Within r2SCAN, Cr_i in TiZrPb2O6 [R3m] (remark: a lower state may be missing) is found to have a local moment on the Cr atom (charge 0, in its PAW sphere) of 2.55 μB.

Within r²SCAN+rVV10, Cr_Mo in hexagonal MoTe2 (remark: this charge state isn't settled) is found to have a local moment on the Cr atom (charge -1, in its PAW sphere) of 2.35 μB.